Within r²SCAN, a Ga atom (bonded to 4 O; 3.38 Å from the defect) at interstitial H (charge -1; as H on metal; nearest metals Ga at 1.6 Å, Zn at 2.5 Å, Ga at 2.7 Å, In at 2.9 Å and In at 3.3 Å) in amorphous 1:4:1 indium-gallium-zinc oxide (remark: such values missed their lab check; a learned potential made the glass; usually not the lowest form at this charge) is found to have a ⁷¹Ga quadrupolar coupling constant C_Q of 20.3 MHz and an asymmetry parameter η of the electric field gradient tensor of 0.10.